| formula | symmetry | case | functional | remark | minimum principal value of the onsite force-constant tensor Φii of the oxygen atom [eV/Å²] | intermediate principal on-site spring constant k_mid of oxygen [eV/Å²] | on-site force constant of O along the stiffest direction [eV/Å²] |
|---|---|---|---|---|---|---|---|
| c-BAs | - | O(i), charge-neutral | HSE06 | from a small supercell, whose images affect the defect strongly; rough, as an atom is too loosely held to be harmonic | 1.4 | 10.5 | 64.1 |
| Ge | - | O(Ge), -2 charge state, O relaxes to an interstitial-like position next to the vacated site | HSE06 | rough, as its electronic state depends on the k-points; rough, as an atom is too loosely held to be harmonic; rough, as it relaxed to another structure than r2SCAN's; that move may be an artifact of one k-point | 1.1 | 4.0 | 27.7 |
| zinc blende AlP | - | O(P), charge state -1, O relaxed off-center | GGA-PBEsol | - | 3.5 | 8.4 | 17.4 |
| 4H-SiC | P63mc | O on C's site, 4H polytype, hexagonal (h) C site, neutral, O relaxed off the site | HSE06 | from a small supercell, whose images affect the defect strongly | 8.4 | 13.8 | 22.1 |
| ZnInGaO4 | R3m | ordered model, (1 Ga + 3 Zn)-coordinated O site | r²SCAN | - | 13.1 | 13.1 | 13.5 |
| GaAs (gallium arsenide) | - | O(As), neutral, off-center O, 1 unpaired electron | GGA-PBEsol | rough, as it relaxed to another structure than r2SCAN's; that move may be an artifact of one k-point | 3.4 | 3.4 | 5.9 |